[hybrid DFT (HSE06)] TaNb₅C₃ (R3, no. 146), titanium at the tantalum position, 1 in 4: energy of substitution = -0.06 eV